Calculated properties

crystal & system & method & remark & result \\
\hline
amorphous HfO$_{2}$ surface bearing 6.7 OH groups per nm² & tetrakis(dimethylamido)hafnium adsorbed on a full inhibitor layer of FC6H4NH2 (bound by FC6H4NH2 + OH* → C6H5NF* + H2O; 3.3 per nm²), less one molecule per cell,, 1.19 nm² supercell & transition-state theory on ωB97M-V//r²SCAN+rVV10 & not checked against measurements; one patch of a glass that a learned potential made; with estimated vibrations & Arrhenius activation energy for molecular desorption (250 °C) 1.19 eV; log10 of the rate constant for non-dissociative desorption in s⁻¹ at 150 °C 4.9; log10 of the rate constant for non-dissociative desorption in s⁻¹ at 250 °C 7.6; log10 of the rate constant for non-dissociative desorption in s⁻¹ at 350 °C 9.4 \\
non-crystalline SiO$_{2}$ (OH coverage 4.1 nm⁻²) carrying the adduct of O-H* + Ru(cymene)(chd) → O-Ru(cymene)(chd·H)* & reaction Ru(cymene)(chd·H)* + H2 → RuH(cymene)* + chd·H2, 1.45 nm² supercell & r²SCAN+rVV10 & a structure isn't fully relaxed; one patch of a glass that a learned potential made; the precursor's own reaction is doubtful; the slab has a lower form & d$_{TS}$(H–C) of the bond formed in the reaction 1.59 Å; d$_{TS}$(Ru–H) of the bond formed in the reaction 1.63 Å; H-H distance at the transition state, for a bond that the reaction breaks 1.13 Å; TS imaginary frequency (lower bound) 914 cm^-1 \\
amorphous Al$_{2}$O$_{3}$ surface bearing 7.2 OH groups per nm² & bis(acetylacetonato)dioxomolybdenum adsorbed on a full inhibitor layer of aniline (bound by aniline + OH* → C6H6N* + H2O; 4.5 per nm²), less one molecule per cell,, 1.11 nm² supercell & transition-state theory on optB88-vdW//r²SCAN+rVV10 & not checked against measurements; crowded by its periodic images; one patch of a glass that a learned potential made; the slab has a lower form; with estimated vibrations & Arrhenius activation energy for molecular desorption (250 °C) 1.00 eV; log10 of the rate constant for non-dissociative desorption in s⁻¹ at 150 °C 6.6; log10 of the rate constant for non-dissociative desorption in s⁻¹ at 250 °C 8.9; log10 of the rate constant for non-dissociative desorption in s⁻¹ at 350 °C 10.5 \\
W(110)-(2×1)-O (0.5 ML, threefold hollow sites) & reaction HfCl4 → HfCl3* + Cl* at a full inhibitor layer of aniline (bound by aniline → C6H6N* + ½ H2; 3.5 per nm²), less one molecule per cell,, 1.70 nm² supercell & rev-vdW-DF2//r²SCAN+rVV10 & not checked against measurements & E(adsorbed products) − E(separated reactants) -1.12 eV \\
hydroxylated monoclinic ZrO$_{2}$ ($\bar{1}$11) surface with a bridging OH density of 4.5 nm⁻² & reaction O-H* + MoO2(acac)2 → O-MoO(OH)(acac)2* (MoO2(acac)2 = bis(acetylacetonato)dioxomolybdenum), 1.33 nm² slab cell, gas phase at 10 Pa & transition-state theory on rev-vdW-DF2//r²SCAN+rVV10 & this method missed its lab check on sticking probabilities; crowded by its periodic images; includes a rearrangement of the surface; with estimated vibrations & log10 k$_{fwd}$ (k$_{fwd}$ in s⁻¹, adsorbed reactant) at 250 °C 0.9 \\
bare Mo(110) & reaction [C12H28NSi]* + MoCl5 → Cl* + [C12H28NSi]MoCl4* at a full inhibitor layer of (dimethylamino)dimethyl(octyl)silane (bound by SiMe2(nOct)(NMe2) → SiC12H28N* + ½ H2; 2.6 per nm²), 1.54 nm² cell & r²SCAN+rVV10 & not checked against measurements; from a constrained structure, not a true saddle; the top may be a constrained point on the way into the layer & E$_{TS}$ relative to the separated reactants -0.87 eV \\
Cu (100), bare & reaction [C6H6N]* + Hf(NMe2)4 → NMe2* + [C6H6N]Hf(NMe2)3 (Hf(NMe2)4 = tetrakis(dimethylamido)hafnium) at a full inhibitor layer of aniline (bound by aniline → C6H6N* + ½ H2; 3.9 per nm²), 1.01 nm² supercell & r²SCAN+rVV10 & not checked against measurements; a surface atom is drawn up, over an unknown barrier; an inhibitor lifts off the surface, over an unknown barrier; an unconfirmed saddle & E$_{TS}$ relative to the separated reactants 1.41 eV; E$_{TS}$ − E$_{IS}$, with the adsorbed state as initial state (IS) 2.21 eV \\
Ru (0001), bare & bis(cyclopentadienyl)dimethylhafnium adsorbed on a full inhibitor layer of 3-hexyne (bound by hexyne → C6H9* + ½ H2; 3.2 per nm²), 1.57 nm² slab cell, gas phase at 10 Pa & transition-state theory on optB88-vdW//r²SCAN+rVV10 & not checked against measurements; with estimated vibrations & base-10 logarithm of the equilibrium fractional coverage of the intact adsorbate at 250 °C, without reactions -6.9 \\
amorphous MoO$_{3}$ with 4.1 OH/nm² (model of the native oxide on Mo) & inhibitor layer of bis(dimethylamino)dimethylsilane (bound by SiMe2(NMe2)2 + H* → SiC4H12N* + C2H7N), 1.46 nm² supercell & HSE06-D3(BJ)//r²SCAN+rVV10 & r2SCAN+rVV10 missed its lab check on layers' densities and losses; one patch of a glass that a learned potential made; this layer may not form & number of molecules per unit area at saturation (until sites run out or further molecules gain over 0.7 eV less than the first) 2.0 molecules per nm² \\
Si$_{0.5}$Ge$_{0.5}$(100)-(2×1):H (1 H per dimer atom) & MoCl5 adsorbed, 1.22 nm² supercell & optB88-vdW//r²SCAN+rVV10 & not checked against measurements; one random arrangement of the alloy & molecular adsorption energy, E(surface + molecule) − E(surface) − E(molecule) -0.99 eV \\
TiN(100) (clean surface) & reaction [C4H9S]* + Si2Cl6 → Cl* + [C4H9S]Si(SiCl3)Cl2 at a full inhibitor layer of butanethiol (bound by BuSH → C4H9S* + ½ H2; 5.6 per nm²), less one molecule per cell,, 1.78 nm² supercell & r²SCAN+rVV10 & the reference layer relaxed to a lower form & d(Si–S) of the reacting pair at the TS 3.48 Å; d(Cl–Ti) of the reacting pair at the TS 2.81 Å; d(Si–Cl) of the reacting pair at the TS 2.15 Å \\
hydroxyl-covered hexagonal La$_{2}$O$_{3}$(0001) (OH coverage 10.0 nm⁻²) & reaction Hf(NMe2)4 → Hf(NMe2)3* + NMe2* (Hf(NMe2)4 = tetrakis(dimethylamido)hafnium), 1.20 nm² slab cell, gas phase at 10 Pa & transition-state theory on optB88-vdW//r²SCAN+rVV10 & r2SCAN+rVV10 missed its lab check on sticking probabilities; a lower path may exist; includes a rearrangement of the surface; the slab has a lower form; the surface has many forms, and lower ones may exist; with estimated vibrations & log10 k$_{fwd}$ (k$_{fwd}$ in s⁻¹, adsorbed reactant) at 250 °C 2.1 \\